DFT results

Q: What does LDA give for tin platinum telluride (Sn3PtTe8) [No. 164]?
A: The formation enthalpy is -0.18 eV/atom.

Task: estimate the MACE-MPA-0 (machine-learned potential) result for SrCaZrTiO6 [No. 84].
Answer: formation enthalpy -3.31 eV/atom

Task: estimate the PBE+D3(BJ) result for 3R-MoSSe [R3m].
Answer: formation enthalpy -0.84 eV/atom

Q: What does PBEsol give for scandium titanium sulfide (Sc2Ti2S7) [No. 12]?
A: The formation enthalpy is -1.46 eV/atom.

Q: What does LDA give for ordered Mg0.375Cd0.625O [No. 6]?
A: The formation enthalpy is -1.84 eV/atom.

Task: estimate the MACE-MPA-0 (machine-learned potential) result for ScBN2 [No. 38] (remark: doubtful: it includes the strain energy of another functional's geometry).
Answer: formation enthalpy -0.72 eV/atom

Q: What does PBEsol give for the Mn-Co-Pt compound MnCoPt6 [No. 99]?
A: The formation enthalpy is -0.17 eV/atom.

Q: What does r2SCAN give for ordered Hf0.25Ti0.75Si2 [No. 21] (remark: doubtful: it includes the strain energy of another functional's geometry)?
A: The formation enthalpy is -0.49 eV/atom.

Q: What does SevenNet-0 (machine-learned potential) give for tungsten molybdenum hafnium sulfide (W2MoHfS8) [No. 156] (remark: doubtful: it includes the strain energy of another functional's geometry)?
A: The formation enthalpy is -0.96 eV/atom.

Q: What does r2SCAN+rVV10 give for Pt2Ni2GeSi [No. 8]?
A: The formation enthalpy is -0.44 eV/atom.

Q: What does PET-OMat-S+D3(BJ) (machine-learned potential) give for yttrium scandium aluminum nitride (Y2ScAlN4) [No. 160] (R3m-type order, 10% pairs of dissimilar atoms)?
A: The formation enthalpy is -1.69 eV/atom.

Task: estimate the r2SCAN result for InGaAl2Sb4 [Pmm2].
Answer: formation enthalpy -0.24 eV/atom

Task: estimate the LDA result for TaSiCSn [No. 156] (remark: doubtful: it includes the strain energy of another functional's geometry).
Answer: formation enthalpy 0.59 eV/atom

Q: What does PBE give for sodium indium sulfide (NaIn5S8) [No. 216] (remark: doubtful: it includes the strain energy of another functional's geometry)?
A: The formation enthalpy is -0.63 eV/atom.

Q: What does rev-vdW-DF2 give for NbMo3Se2Te6 [No. 8]?
A: The formation enthalpy is -0.39 eV/atom.

Q: What does PBE give for the Y-Co-Ga compound YCo4Ga8 [No. 139]?
A: The formation enthalpy is -0.35 eV/atom.

Q: What does PET-OMat-S (machine-learned potential) give for the Ni-Fe compound NiFe [No. 12]?
A: The formation enthalpy is -0.02 eV/atom.

Q: What does LDA give for thallium bismuth chloride (Tl3BiCl6) [No. 225]?
A: The formation enthalpy is -0.97 eV/atom.

Task: estimate the LDA result for Al3PAs2 [No. 156] (remark: doubtful: it includes the strain energy of another functional's geometry).
Answer: formation enthalpy -0.50 eV/atom

Q: What does LDA give for ordered In0.5Ga0.5Te [No. 156]?
A: The formation enthalpy is -0.28 eV/atom.

Q: What does PBE give for Ba2PbHf3O9 [P4/mmm]?
A: The formation enthalpy is -3.12 eV/atom.

Task: estimate the rev-vdW-DF2 result for GaAlAsSb [No. 25].
Answer: formation enthalpy -0.24 eV/atom

Task: estimate the PET-OMat-S+D3(BJ) (machine-learned potential) result for In2GaP3 [P3m1].
Answer: formation enthalpy -0.23 eV/atom

Task: estimate the MACE-MPA-0 (machine-learned potential) result for Rb2ClI [R-3m].
Answer: formation enthalpy -1.83 eV/atom